Calculated properties

monoclinic P21/c HfO2 with 3.12% cation-site Sr doping and 1.56% of O sites vacant for charge compensation (epitaxial constraint: polar phase (111), biaxial strain +2%, orientation of lowest energy for this phase, 1 SQS, Hf31SrO63) was studied in r²SCAN+rVV10, where its average Bader charge of Sr equals 1.59 e, its average Bader charge of Hf equals 2.72 e and its average Bader charge of O equals -1.36 e.